Q: What does PET-OMat-S (machine-learned potential) give for Zr substituting for Sc in LiSc2RuO6 (P21/c) (1 in 8) (remark: not the ground state)?
A: The substitutional energy is -0.94 eV.

Q: What does MS-B86bl give for Nb2WReSe8 (Pmm2)?
A: The average DOS within approximately ±0.4 eV of the Fermi level is 0.506 states/eV per atom, the degree of spin polarisation around E$_F$ is 0.99 % and the maximum local spin moment is 0.108 μ_B.